## Ta₅Mo₄Cr in P4/mmm
r²SCAN results
theoretical band-gap energy: 0.0 eV

## CsC₆HO₄Cl₂·2H₂O in P2₁/c
HSE06 results
theoretical band-gap energy: 2.0 eV

## La2Ir2Cu in C2/c
r²SCAN results
theoretical band-gap energy: 0.0 eV

## CaB₈O₁₁(OH)₄ in P2₁
r²SCAN results
theoretical band-gap energy: 6.1 eV

## AgV6O15 in P-1
HSE06 results
theoretical band-gap energy: 0.0 eV

## Rb₃Fe₂Cl₉ in P-3m1
HSE06 results
theoretical band-gap energy: 3.0 eV

## Li5NAt2 in Immm
r²SCAN results
theoretical band-gap energy: 2.3 eV

## TmPtAs in P6₃/mmc
r²SCAN results
remark: 4f levels left out
theoretical band-gap energy: 0.0 eV

## ThTcI in R-3m
HSE06 results
theoretical band-gap energy: 0.0 eV

## Rb₂K₃InI₆ in C2/m
HSE06 results
theoretical band-gap energy: 3.8 eV

## Fr2Zn3I8 in Cm
r2SCAN+rVV10 results
theoretical band-gap energy: 3.2 eV

## C₁₄H₁₀CuN₄O₆S₂ in P-1
r2SCAN+rVV10 results
theoretical band-gap energy: 1.9 eV